According to HSE06 hybrid DFT, a (001)-oriented surface of orthorhombic SnO2 [Pnma, No. 62] (t_film = 16.9 Å) has a conduction band minimum below the vacuum level of 6.15 eV. In experiments on SnO2 (P42/mnm), the electron affinity is 4.8 eV.

According to DFT-LDA, the point defect Sn(Ni)× (site 1 of 3) in tetragonal Sr2Ni4SnSb3 [P-4m2, No. 115] (30-atom cell, μi = μi(pure element)) (remark: doubtful: it includes the strain energy of another functional's geometry) has an energy of formation of 0.87 eV.

According to HISS, the point defect Ga(In)× (site 2 of 3) in monoclinic ScIn6GaN8 [C2/m, No. 12] (cell size N_atoms = 32) (remark: doubtful: the cells may differ in a second way, such as a distortion that only some of them made, so their differences needn't come from the stated change) has a calculated widest gap in the density of states around EF of 2.208 eV and a calculated HOMO-LUMO energy gap ΔEHL of 2.208 eV.

At the r2SCAN meta-GGA level, orthorhombic Co2Ni3As2 [Ibam, No. 72] shows a density of states within about 0.4 eV of the Fermi energy of 0.824 states/eV per atom.

At the DFT (PBEsol) level, the point defect In(Sn) (site 5 of 6) in trigonal Sn3GeSi2 [P3m1, No. 156] (on 1 of 18 sublattice sites) shows a calculated HOMO-LUMO energy gap ΔEHL of 0.000 eV.

According to PET-MAD-S 1.6 (machine-learned potential), the point defect H(i)× in cubic Ba2ScSnO6 [Fm-3m, No. 225] (30-atom cell, μi = μi(pure element)) has an energy of formation of -1.92 eV.

At the HSE06 hybrid DFT level, a (001)-oriented surface of monoclinic LaAlO3 [C2/c, No. 15] (t_film = 11.3 Å) shows a calculated band gap of 4.61 eV. In the lab, bulk LaAlO3 (perovskite) shows a band gap of 5.6 eV (d-state bandgap).

At the DFT (PBEsol) level, the point defect Cd(Ag) (next to 8 Ag and 4 Ga) in tetragonal Ag6GaAl [P4/mmm, No. 123] (on 1 of 24 sublattice sites) shows a density of states within about 0.4 eV of the Fermi energy of 0.299 states/eV per atom.

According to HSE06 hybrid DFT, the point defect Pd(Sb)× in tetragonal TiPd5Sb [P4/mmm, No. 123] (cell size N_atoms = 28) has a density of states within about 0.4 eV of the Fermi energy of 0.169 states/eV per atom.

At the HSE06 hybrid DFT level, the point defect Hg(Cd) in monoclinic Cu2CdGeS2Se2 [C2, No. 5] (on 1 of 4 sublattice sites) shows a calculated widest gap in the density of states around EF of 1.139 eV and a calculated HOMO-LUMO energy gap ΔEHL of 1.139 eV.

At the SOGGA level, Y2TaNb3Ge4 [C222] (remark: doubtful: it includes the strain energy of another functional's geometry) shows a mixing energy relative to YTa2Ge2 and YNb2Ge2 in the I4/mmm structure of -0.013 meV/atom.

According to r²SCAN+rVV10, monoclinic MgFeF4 [C2/c, No. 15] has a maximum local spin moment of 3.715 μB.

According to HSE06 hybrid DFT, a substitutional vanadium impurity at the mercury site (site 5 of 7) in triclinic Hg7Se2Te5 [P1, No. 1] (on 1 of 14 sublattice sites) (remark: doubtful: the moment doesn't fit the electron count, so bands are partly filled on this k-mesh) has a calculated HOMO-LUMO energy gap ΔEHL of 0.000 eV, a M_tot per cell of 2.5 μB and a maximum local spin moment of 2.408 μB.

According to DFT (PBEsol), the (10-10) surface of AuSn2Sb [R-3m] (3.6 Å film) has an average nearest-neighbor distance ⟨dNN⟩ of 2.826 Å, a slab thickness d between the centres of the outermost atoms of 3.175 Å and a minimum distance between any two atoms of 2.707 Å.

At the r²SCAN+SOC level, the point defect Mg(Zn)× in orthorhombic Sr5MgZn2 [Fmmm, No. 69] (cell size N_atoms = 32) shows a density of states within about 0.4 eV of the Fermi energy of 1.057 states/eV per atom.

According to vdW-DF3-opt2, cubic VMo [Pm-3m, No. 221] has an atomic volume of 14.2 Å³ per atom.

According to SevenNet-0 (machine-learned potential), Mg2HfZr3N6 [C2/m] has a formation energy from the elements of -1.49 eV/atom.

At the r2SCAN meta-GGA level, the point defect V(Ba)× in cubic BaPt4In [F-43m, No. 216] (cell size N_atoms = 24) shows an average outward displacement of the defect's nearest neighbors of -0.247 Å and a maximum host-atom displacement of 0.900 Å.

At the r2SCAN meta-GGA level, P substituting for Se in Sc2Se [P-3m1] (1 in 9) shows a cell parameter a of 3.645 Å, a unit cell dimension c of 5.932 Å, an average distance from the dopant site to its 6 nearest neighbors of 2.596 Å and a relative change in volume per atom of -0.159 %.

According to DFT-LDA, orthorhombic SrTaNO2 [Ima2, No. 46] (remark: doubtful: it includes the strain energy of another functional's geometry) has a formation energy from the elements of -2.77 eV/atom.

At the PBEsol+DMFT level, the point defect Pt(Pd)× in monoclinic PtPdF5 [C2/c, No. 15] (cell size N_atoms = 28) shows a largest long-lived d-shell local moment in the paramagnetic state of 1.804 μB and a maximum instantaneous local moment of a d shell of 1.860 μB.

According to r2SCAN meta-GGA, As substituting for Ge in L12 Ni3Ge [Pm-3m] (12.5% As) has a cell parameter a of 3.534 Å, an average distance from the dopant site to its 12 nearest neighbors of 2.501 Å and a relative change in volume per atom of 0.126 %.

According to r²SCAN+D4+SOC, the point defect V(Rb)× (8-fold site) in triclinic Rb2AgAsS4 [P-1, No. 2] (32-atom cell, μi = μi(pure element)) (remark: doubtful: it includes the strain energy of another functional's geometry) has an energy of formation of 3.87 eV.

According to DFT (PBEsol), a (100)-oriented surface of orthorhombic Sr2ZnSb2 [Cmc2_1, No. 36] (t_film = 4.6 Å) has an E_vac − E_VBM of 2.90 eV.